Calculated properties

Q: What does DFT-PBEsol give for the O-P pair (O_S–P_S) in 2H-MoS2 (2H polytype, at the measured lattice, charge -1, C3v symmetry, local vibrational mode: the 2nd highest of 3, 2-fold degenerate) (remark: may lie within the host's longitudinal optical band)?
A: The vibrational frequency in the harmonic approximation is 482 cm-1.

Q: What does rev-vdW-DF2 give for an ordered monolayer of the silanetriol C6H7F9O3Si (O-H* + R-Si(OH)3 → O-Si(OH)2R* + H2O, R = 1H,1H,2H,2H-perfluorohexyl) on OH-terminated α-Al2O3(0001) with a bridging OH density of 15.3 nm⁻² (remark: this kind of calculation missed its lab check; the silanes aren't cross-linked)?
A: The more stable of the coverages 2.56 and 3.41 by energy per molecule is 3.41 molecules/nm².

Task: estimate the LAK on r²SCAN geometries result for an O atom (bonded to 3 In; 2.57 Å from the defect) at an O vacancy holding two H (charge 0; as two H on metals; the missing O was bonded to 3 In and 1 Ga; nearest metals Ga at 1.8 Å, In at 2.3 Å, In at 2.4 Å, In at 2.5 Å and In at 3.6 Å) in In-Ga-Zn oxide (amorphous, 10:1:1 metal atomic ratio) (remark: such values missed their lab check; a learned potential made the glass; includes a lasting rearrangement of the glass).
Answer: nuclear quadrupole coupling constant C_Q of ¹⁷O 4.25 MHz

Task: estimate the DFT (r2SCAN) result for a Ni-on-Ga substitution in CuAu-I GaAlAs2 (ordered alloy).
Answer: closest nickel–arsenic distance, charge state 0 2.36 Å, displacement of Ni from the lattice site in charge state 0 0.04 Å, closest nickel–arsenic distance, charge state -1 2.35 Å, displacement of Ni from the lattice site in charge state -1 0.10 Å, closest nickel–arsenic distance, charge state -2 2.33 Å and displacement of Ni from the lattice site in charge state -2 0.05 Å

Q: What does DFT (r2SCAN) give for the O-O pair (O_i–O_i) in cubic Y2O3 (space group Ia-3, no. 206) (charge 0, C1 symmetry, local vibrational mode: the highest of 2, mainly a stretch of O-O) (remark: its lab check passed, but had no case like this)?
A: The vibrational frequency in the harmonic approximation is 943 cm-1, the harmonic frequency with ¹⁸O replacing ¹⁶O at both O sites of the defect is 922 cm-1 and the localized-mode frequency in the harmonic approximation with an O at 1.47 Å from the defect's O labeled as ¹⁸O rather than ¹⁶O is 911 cm-1.

Task: estimate the LDA on r²SCAN+rVV10 geometries result for Ge_Ga at the 180° domain wall parallel to (21-30) in hexagonal wurtzite GaN (IDB* domain wall, kink-to-kink distance 2½ cells, step carried by the kinks already present, charge state q = +1, planar defect density of 1 per 87 Å² of wall) (remark: not checked against measurements).
Answer: energy barrier for moving the defect-free domain wall over the same wall area 1.146 eV

Q: What does transition-state theory with Eckart tunneling on CCSD(T)//ωB97X-D3(BJ) give for the gas-phase protolysis NbClF4 + HCl → NbCl2F3 + HF (remark: the same calculation in ωB97M-V missed its lab check on rates; its basis overbinds saddles with such heavy atoms, so the barrier is probably too low)?
A: The decadic logarithm of the reaction rate constant in cm³ per molecule per second at 100 °C in the high-pressure limit is -17.5, the decadic logarithm of the reaction rate constant in cm³ per molecule per second at 200 °C in the high-pressure limit is -16.7, the decadic logarithm of the reaction rate constant in cm³ per molecule per second at 300 °C in the high-pressure limit is -16.1 and the decadic logarithm of the reaction rate constant in cm³ per molecule per second at 400 °C in the high-pressure limit is -15.6.

Q: What does DFT-PBEsol give for the Σ51 (117)[1-10] symmetric tilt grain boundary in fcc Cu (uniaxially strained along the GB normal at 0 K with no lateral relaxation, 48-site bicrystal, minimum width 2.5 Å, GB spacing 12 Å) (remark: not checked against measurements)?
A: The σ_ideal/σ_ideal,bulk − 1, bulk pulled the same way in its primitive cell is -29.4 %.

Q: What does r²SCAN+rVV10 give for an N atom (bonded to 3 C, and to W of the surface) of intact adsorbed NEt3 on clean W(110) (surface coverage 0.88 nm⁻²)?
A: The N–C bond length is 1.50 Å, the N–W bond length to the surface is 2.49 Å and the vertical position with respect to the top non-H surface atom prior to adsorption is 2.6 Å.

Q: What does hybrid DFT (HSE06) give for Rh on Ti's site in rhombohedral BaTiO3 (space group R3m) (remark: a charge may not be stable; a further charge may be stable)?
A: The highest stable charge state is 2 e.

Q: What does PBEsol on rescaled r²SCAN geometries give for an unsupported 0.83-nm-thick nanosheet with (10-10) faces, made of Al3Ir (space group P63/mmc, no. 194) (7 atomic layers, Al-terminated on both sides, T = 300 K, transport along [1-210]) (remark: not checked against measurements)?
A: The ballistic conductance per unit width at E − E_F = -0.2 eV is 4.72 G₀/nm, the ballistic conductance per unit width at E − E_F = -0.1 eV is 4.27 G₀/nm, the ballistic conductance per unit width at E − E_F = +0.1 eV is 3.14 G₀/nm and the ballistic conductance per unit width at E − E_F = +0.2 eV is 3.86 G₀/nm.

Task: estimate the DD-r²SCAN result for a vanadium-on-Ga substitution in beta-Ga2O3 (space group C2/m, no. 12) (Ga site with 6 O ligands, mean bond length 2.00 Å, net spin moment 0 μB when the charge is +2 and 1 μB when it is +1, metastable geometry at charge +2) (remark: such values missed their lab check).
Answer: classical (Franck-Condon) emission energy for radiative electron capture at charge +2 2.81 eV and vertical photoionisation energy for electron release from charge state +1 5.34 eV

Q: What does RPBE ΔSCF on r²SCAN+rVV10 geometries give for a Cl atom (in Cl3Si; bonded to Si, and to Pd of the surface) of reacted SiCl4 (split into Cl3Si (on Pd) and Cl (on Pd)) on clean Pd(111) (surface coverage 0.95 nm⁻²) (remark: not checked against measurements; other products may be lower)?
A: The Cl 2p3/2 binding energy shift relative to Cl bonded to Si in gas-phase SiCl4 (work function of the adsorbate-free surface added) is -3.27 eV.

Task: estimate the DFT (r2SCAN) result for the Al-Zn pair (Al_In–Zn_In) in cubic In2O3 (charge state -1, on the In site with 6 O neighbors at 2.18 Å and the In site with 6 O neighbors at 2.13–2.23 Å).
Answer: atoms-in-molecules (AIM) charge of one oxygen atom 1.3 Å from the defect's center -1.39 e, atoms-in-molecules (AIM) charge of one oxygen atom 1.4 Å from the defect's center -1.39 e, atoms-in-molecules (AIM) charge of one oxygen atom 2.5 Å from the defect's center -1.38 e, Bader charge of one O atom 2.7 Å from the defect center (lower value of the 2 types at that distance) -1.38 e, O QTAIM charge (single atom, 2.7 Å from the defect centre, higher-valued of 2 site types there) -1.28 e and atoms-in-molecules (AIM) charge of one oxygen atom 2.8 Å from the defect's center -1.28 e

Q: What does DFT-PBEsol give for intergranular diffusion of hydrogen along the Σ3(112)[1-10] symmetrical tilt boundary of bcc niobium (remark: the same calculation in r2SCAN missed its lab check)?
A: The total activation energy for diffusion along [1-10] is 0.18 eV, the total activation energy for diffusion along [11-1] is 0.21 eV, the minimum activation energy over directions, referenced to bulk diffusion is 0.04 eV and the activation enthalpy of s·δ·D_gb relative to volume diffusion, lowest-energy direction is 0.04 eV.

Task: estimate the rev-vdW-DF2 result for Al(N(CH3)2)3 adsorbed on Al/Ni-terminated NiAl(110) precovered with 3.7 PF3 per nm² (1.64 nm² cell) (remark: this method missed its lab check on clean surfaces; the layer rearranges into a higher form than its reference, and a lower one may exist).
Answer: energy of adsorption (negative = exothermic) -1.31 eV and change in adsorption energy relative to the clean surface (positive = weaker binding) 1.26 eV

Task: estimate the DFT (r2SCAN) result for interstitial H near the interface of amorphous Al2O3 on amorphous Si3N4 (1.1 Å into the amorphous Si3N4 from interface 2, bonded to 1 O at charge +1, bonded to 1 Al + 1 Si at charge -1) (remark: one site in one model; its depth differs with its charge; the same calculation in HSE06 missed its lab check).
Answer: defect level (+1/-1) above E_V of a-Si3N4 1.07 eV

Task: estimate the LC-ωPBE-D3(BJ)/SMD//B3LYP-D4 result for the aqueous oxidation of the Ge-Si bond of Ge(SiH3)(OH)2-SiH3 (a cluster model of SiGe) by H2O2 (6 further explicit waters, etchant at 1 mol/L, multistep oxidation) (remark: this method missed its lab check; in ωB97M-V/SMD it lies below a neighboring minimum, so is no barrier from that side).
Answer: free energy of TS1 with respect to the isolated reactants at 25 °C (Si–O formation with 2 H transfers) 78.6 kJ/mol and relative Gibbs energy of TS2 (hydrogen transfer, 25 °C, separated reactants as zero) 83.9 kJ/mol

Q: What does CCSD(T)//ωB97X-D3(BJ) give for the F⁻/BF3(py) DEA channel (gas phase, BF2(py) as the neutral fragment) (py: pyridine) (remark: not checked against measurements)?
A: The 0 K thermochemical threshold energy is 2.49 eV.

Task: estimate the DFT-PBEsol result for BeTe (space group F-43m) (in tension along [110], other stresses relaxed) (remark: not checked against measurements).
Answer: engineering strain at the peak of the tensile stress–strain curve 27.5 %

Task: estimate the HISS result for the Si-Si pair (Si_Hf–Si_Hf) in m-HfO2 (total magnetic moment 0 μB for q = -2 and 1 μB for q = -3, metastable configuration at q = -2) (remark: a lower electronic state was found; one charge is never the lowest (negative U); the pair isn't bound at some charges; such values missed their lab check).
Answer: E(q = -2, R_eq of q = -3) − E(q = -2, R_eq of q = -2) 2.56 eV

Task: estimate the DFT (r2SCAN) result for an In atom (bonded to 5 O; 3.00 Å from the defect) at an O vacancy holding two H (charge 0; as two H on metals; the missing O was bonded to 2 In and 1 Zn; nearest metals Zn at 2.0 Å, In at 2.1 Å, Zn at 2.9 Å, In at 3.1 Å and Zn at 3.4 Å) in In-Ga-Zn oxide (amorphous, 2:1:2 metal atomic ratio) (remark: not checked against measurements; a learned potential made the glass; includes a lasting rearrangement of the glass; with the core hole its sign may differ).
Answer: initial-state In 1s core-level shift (CLS) from the mean In binding energy in the defect-free film 0.58 eV and initial-state indium 1s core-electron binding energy minus that of the same atom without the defect 0.27 eV

Task: estimate the hybrid DFT (HSE06) result for the O-vacancy pair (O_N–V_B) in h-BN (at the measured lattice, charge -1, spin 1/2, about C2v symmetry, nucleus: B with 3 N at 1.43 to 1.45 Å, 3.77 Å from the atom with the most spin, mean of 2 alike) (remark: in a test radical the isotropic part was over 25% off the all-electron value).
Answer: isotropic hyperfine parameter a for ¹¹B 1.87 MHz and axial part b of the boron-11 hyperfine tensor (where A∥ = a + 2b) 0.53 MHz

Q: What does DFT (LDA) give for polar orthorhombic (Pca21) Hf0.75Zr0.25O2 with Si on 3.12% of the cation sites (stress-free, one quasi-random Hf23Zr8SiO64 cell, uniform polarization reversal with oxygen crossing the cation planes, through Pbcm) (remark: the same calculation in r2SCAN+rVV10 missed its lab check; real films switch at far lower fields)?
A: The intrinsic coercive field from max. dE/dP along the path, forward switching is 20.2 MV/cm and the E_c (intrinsic, max. path slope, backward) is 20.1 MV/cm.